Computed values

D022 TaPd3 (I4/mmm), Mo substituting for Pd (site 1 of 2), 1 in 27 by DFT-r2SCAN → a 3.895 Å, unit-cell edge length c 8.033 Å, avg. dopant–NN distance (12 neighbors) 2.777 Å, ΔV_atom/V_atom 0.349 %
Sc4ZnN3 (P6_3/mmc, no. 194), point defect Fe_Zn, Fe doping level: 25% by SOGGA11 (remark: doubtful) → electron spin polarization in an energy window around EF -11.84 %, total magnetic moment per cell 1.629 Bohr magnetons